Simulation summary

| Crystal | Symmetry | Functional | Mean distance from the Cd site to its 3 nearest neighbours [Å] |
|---|---|---|---|
| Sn2PbCdS3Se | Pm, No. 6 | PBEsol | 2.676 |